Simulation summary

With DFT (LDA), we obtain for the O_{i} (q = 0) defect in calcium zirconium oxide (#156) (+2% biaxial epitaxial strain on (0001) (ordered-phase indexing), 30-atom simulation cell) a calculated maximum gap around the Fermi energy of 3.218 eV and a calculated energy separation between the highest filled and lowest empty states of 3.218 eV.